[r2SCAN] Sr3SeTe2 [P-3m1] (remark: without LO-TO splitting): ω_max(Γ) = 166 cm-1
[r2SCAN] SiGe [P-3m1]: ρ = 3.917 g cm⁻³, mean NN distance = 2.396 Å, lattice parameter a = 3.907 Å, unit-cell edge length c = 6.458 Å, shortest Si nearest-neighbor distance = 2.379 Å
[mTASK] Cd2Si2P3Sb [C2]: calculated energy band gap = 1.85 eV
[PBEsol] CaAl2Se4 [I422] (remark: without LO-TO splitting): ω_max(Γ) = 414 cm-1
[evGW0@r2SCAN] B5N3PAs [Imm2], under 2 GPa pressure: calculated direct gap E_g,dir = 1.346 eV
[HISS+SOC] In2GaAlSb2P2 [P1] (remark: doubtful: it includes the strain energy of another functional's geometry): mixing enthalpy with respect to I-4 In2GaAlP4 and I-4 In2GaAlSb4 = 34.38 meV atom⁻¹
[LDA] TiPtS2Se2 [P-3m1] (remark: without LO-TO splitting): ω_max(Γ) = 352 cm-1
[r2SCAN] ordered Ga0.5Al0.5P [P3m1], +3% strain applied along the [11-20] axis: strain energy per atom = 7.766 meV atom⁻¹, uniaxial tensile stress (negative in compression) = 4.066 GPa
[r2SCAN+D3(BJ)-ATM] Nb2Pd2LiAg [Amm2]: near-Fermi-level density of states (DOS, window half-width ≈ 0.2 eV) = 0.685 states/eV per atom
[WC] tetragonal silicon(IV) sulfide: calculated energy band gap = 3.07 eV
[SOGGA11] AgCuZnSiS4 [I-4]: atomic volume = 19.7 Å^3/atom
[PBEsol] MgZn2STeSe [C2]: atomic volume = 24.2 Å^3/atom